When Na2Li2CaBi2 [R-3m] is calculated with DFT-PBEsol, the Voigt–Reuss–Hill shear modulus is 18.90 GPa, the Hill Young's modulus EH is 45.64 GPa, the elastic stiffness constant C11 is 57.44 GPa and the elastic stiffness constant C12 is 11.62 GPa. When Mo4As5P [Cm] is calculated with PET-MAD-S 1.6 (machine-learned potential), the Voigt–Reuss–Hill shear modulus is 87.10 GPa, the Hill Young's modulus EH is 211.0 GPa, the highest zone-center phonon frequency of the computed cell is 414.6 cm-1, the mixing energy relative to Mo2P3 and Mo2As3 in the P-6m2 structure is 24.26 meV atom⁻¹, the Poisson's ratio (Voigt–Reuss–Hill average) is 0.211 and the longitudinal sound velocity vl (polycrystalline) is 5.619 km/s. We ran MACE-MPA-0+D3(BJ) (machine-learned potential) on Ga3AlAs2Sb2 [Amm2] and found that its Voigt–Reuss–Hill shear modulus is 27.84 GPa, its Hill Young's modulus EH is 72.34 GPa, its Poisson's ratio (Voigt–Reuss–Hill average) is 0.299 and its empirically estimated Vickers hardness is 4.203 GPa. We ran PET-MAD-S 1.6 (machine-learned potential) on Ba4MgIn [P4/mmm] and found that its Voigt–Reuss–Hill shear modulus is 8.98 GPa, its Hill Young's modulus EH is 21.90 GPa, its elastic stiffness constant C11 is 26.06 GPa, its elastic stiffness constant C12 is 8.06 GPa, its elastic stiffness constant C13 is 9.03 GPa and its elastic stiffness constant C33 is 15.61 GPa. When CoCuAl12 [Cmmm] is calculated with PET-OMat-S (machine-learned potential), the Voigt–Reuss–Hill shear modulus is 25.65 GPa, the Hill Young's modulus EH is 70.13 GPa, the highest zone-center phonon frequency of the computed cell is 325.6 cm-1, the mixing energy relative to CuAl6 and CoAl6 in the I4/mmm structure is 8.497 meV atom⁻¹, the Poisson's ratio (Voigt–Reuss–Hill average) is 0.367 and the longitudinal sound velocity vl (polycrystalline) is 5.931 km/s. When ZnTe [P4/nmm] is calculated with r²SCAN+rVV10, the Voigt–Reuss–Hill shear modulus is 14.55 GPa, the Hill Young's modulus EH is 35.83 GPa, the elastic stiffness constant C11 is 77.90 GPa, the elastic stiffness constant C12 is 5.51 GPa, the elastic stiffness constant C13 is 12.35 GPa and the elastic stiffness constant C33 is 19.62 GPa. When ZnTe (F-43m) is measured, the shear modulus is 23.5 GPa and the Young's modulus is 61.1 GPa. We ran hybrid DFT (HSE06) on TiCo2Pt [P4/mmm] and found that its Voigt–Reuss–Hill shear modulus is 156.1 GPa, its Hill Young's modulus EH is 388.1 GPa, its elastic stiffness constant C11 is 420.6 GPa, its elastic stiffness constant C12 is 180.5 GPa, its elastic stiffness constant C13 is 170.7 GPa and its elastic stiffness constant C33 is 385.3 GPa. When KSrBi [P4/nmm] is calculated with PET-OMAD-S (machine-learned potential), the Voigt–Reuss–Hill shear modulus is 5.81 GPa, the Hill Young's modulus EH is 15.29 GPa, the elastic stiffness constant C11 is 25.61 GPa, the elastic stiffness constant C12 is 2.31 GPa, the elastic stiffness constant C13 is 11.63 GPa and the elastic stiffness constant C33 is 24.74 GPa. When KBaBi [P63/mmc] is calculated with DFT-PBEsol, the Voigt–Reuss–Hill shear modulus is 13.13 GPa, the Hill Young's modulus EH is 32.97 GPa, the elastic stiffness constant C11 is 41.35 GPa, the elastic stiffness constant C12 is 21.99 GPa, the elastic stiffness constant C13 is 8.28 GPa and the elastic stiffness constant C33 is 43.49 GPa. We ran MACE-MPA-0 (machine-learned potential) on Mg2Hg2Zn3CdS8 [Pm] and found that its Voigt–Reuss–Hill shear modulus is 19.82 GPa, its Hill Young's modulus EH is 53.16 GPa, its highest zone-center phonon frequency of the computed cell is 335.8 cm-1, its mixing energy relative to MgHgZn2S4 and MgHgCd2S4 in the R3m structure is 2.603 meV atom⁻¹, its Poisson's ratio (Voigt–Reuss–Hill average) is 0.341 and its longitudinal sound velocity vl (polycrystalline) is 4.271 km/s. We ran PET-OMAD-S (machine-learned potential) on SrMgLaIn [F-43m] and found that its Voigt–Reuss–Hill shear modulus is 16.94 GPa, its Hill Young's modulus EH is 43.73 GPa, its elastic stiffness constant C11 is 43.94 GPa, its elastic stiffness constant C12 is 30.23 GPa, its elastic stiffness constant C44 is 30.53 GPa and its Poisson's ratio (Voigt–Reuss–Hill average) is 0.291. When Ca2Y4HfTiP8 [C2/m] is calculated with PET-OMAD-S (machine-learned potential), the Voigt–Reuss–Hill shear modulus is 58.25 GPa, the Hill Young's modulus EH is 142.5 GPa, the highest zone-center phonon frequency of the computed cell is 342.9 cm-1, the mixing energy relative to CaY2HfP4 and CaY2TiP4 in the P2/m structure is 1.894 meV atom⁻¹, the Poisson's ratio (Voigt–Reuss–Hill average) is 0.223 and the longitudinal sound velocity vl (polycrystalline) is 5.976 km/s. When Co2Ni5Ir [I4/mmm] is calculated with PET-OMat-S (machine-learned potential), the Voigt–Reuss–Hill shear modulus is 100.6 GPa, the Hill Young's modulus EH is 257.1 GPa, the highest zone-center phonon frequency of the computed cell is 284.4 cm-1, the Poisson's ratio (Voigt–Reuss–Hill average) is 0.278, the longitudinal sound velocity vl (polycrystalline) is 5.455 km/s and the polycrystalline transverse sound velocity is 3.027 km/s. When Al3Ga3NP3As2 [Pm] is calculated with GFN1-xTB (tight binding), the Voigt–Reuss–Hill shear modulus is 34.62 GPa, the Hill Young's modulus EH is 88.88 GPa, the highest zone-center phonon frequency of the computed cell is 437.5 cm-1, the mixing energy relative to Ga6NP3As2 and Al6NP3As2 in the Pm structure is -40.71 meV atom⁻¹, the Poisson's ratio (Voigt–Reuss–Hill average) is 0.284 and the empirically estimated Vickers hardness is 5.227 GPa. We ran DFT-PBEsol on CaMgN12 [F222] and found that its Voigt–Reuss–Hill shear modulus is 18.10 GPa, its Hill Young's modulus EH is 49.10 GPa, its highest zone-center phonon frequency of the computed cell is 2253 cm-1, its Poisson's ratio (Voigt–Reuss–Hill average) is 0.356, its longitudinal sound velocity vl (polycrystalline) is 5.925 km/s and its polycrystalline transverse sound velocity is 2.799 km/s. We ran PET-OMat-S (machine-learned potential) on Sr2BaCa3N2Sb2 [Fmmm] and found that its Voigt–Reuss–Hill shear modulus is 39.01 GPa, its Hill Young's modulus EH is 92.56 GPa, its highest zone-center phonon frequency of the computed cell is 393.0 cm-1, its mixing energy relative to SrCa2NSb and SrBa2NSb in the P4/mmm structure is 24.68 meV atom⁻¹, its Poisson's ratio (Voigt–Reuss–Hill average) is 0.186 and its longitudinal sound velocity vl (polycrystalline) is 4.819 km/s. When CrTiCN [P4mm] is calculated with SevenNet-l3i5 (machine-learned potential), the Voigt–Reuss–Hill shear modulus is 113.1 GPa, the Hill Young's modulus EH is 287.8 GPa, the elastic stiffness constant C11 is 425.9 GPa, the elastic stiffness constant C12 is 213.3 GPa, the elastic stiffness constant C13 is 116.0 GPa and the elastic stiffness constant C33 is 256.7 GPa. When Fe6In2SnPb3 [Imm2] is calculated with PET-OMat-S (machine-learned potential) (remark: not the ground state), the Voigt–Reuss–Hill shear modulus is 41.97 GPa, the Hill Young's modulus EH is 105.2 GPa, the highest zone-center phonon frequency of the computed cell is 228.9 cm-1, the mixing energy relative to Fe3InSn2 and Fe3InPb2 in the P6/mmm structure is 4.23 meV atom⁻¹, the Poisson's ratio (Voigt–Reuss–Hill average) is 0.253 and the longitudinal sound velocity vl (polycrystalline) is 3.680 km/s. We ran DFT-PBEsol on Sr2TaNO3 [Cmcm] and found that its Voigt–Reuss–Hill shear modulus is 74.95 GPa, its Hill Young's modulus EH is 190.3 GPa and its Poisson's ratio (Voigt–Reuss–Hill average) is 0.270. When La2Pt2Au [P4/mbm] is calculated with PET-OMAD-S (machine-learned potential), the Voigt–Reuss–Hill shear modulus is 24.30 GPa, the Hill Young's modulus EH is 66.78 GPa, the elastic stiffness constant C11 is 102.2 GPa, the elastic stiffness constant C12 is 76.96 GPa, the elastic stiffness constant C13 is 76.94 GPa and the elastic stiffness constant C33 is 136.3 GPa. When NbW6CN6 [P3m1] is calculated with PET-OMat-S (machine-learned potential), the Voigt–Reuss–Hill shear modulus is 150.4 GPa, the Hill Young's modulus EH is 395.4 GPa, the elastic stiffness constant C11 is 611.7 GPa, the elastic stiffness constant C12 is 205.6 GPa, the elastic stiffness constant C13 is 239.4 GPa and the elastic stiffness constant C33 is 600.6 GPa. We ran PET-OMat-S (machine-learned potential) on Au12In3Sb [Fmm2] and found that its Voigt–Reuss–Hill shear modulus is 12.91 GPa, its Hill Young's modulus EH is 37.25 GPa, its highest zone-center phonon frequency of the computed cell is 135.2 cm-1, its Poisson's ratio (Voigt–Reuss–Hill average) is 0.442, its longitudinal sound velocity vl (polycrystalline) is 2.852 km/s and its polycrystalline transverse sound velocity is 0.918 km/s. We ran MACE-MPA-0 (machine-learned potential) on Mn6BSi2 [P-62m] and found that its Voigt–Reuss–Hill shear modulus is 92.51 GPa, its Hill Young's modulus EH is 227.7 GPa, its elastic stiffness constant C11 is 245.4 GPa, its elastic stiffness constant C12 is 87.83 GPa, its elastic stiffness constant C13 is 101.9 GPa and its elastic stiffness constant C33 is 196.9 GPa. When RbBrF [I4/mmm] is calculated with hybrid DFT (HSE06), the Voigt–Reuss–Hill shear modulus is 7.16 GPa, the Hill Young's modulus EH is 19.09 GPa, the elastic stiffness constant C11 is 30.19 GPa, the elastic stiffness constant C12 is 10.54 GPa, the elastic stiffness constant C13 is 10.68 GPa and the elastic stiffness constant C33 is 52.32 GPa.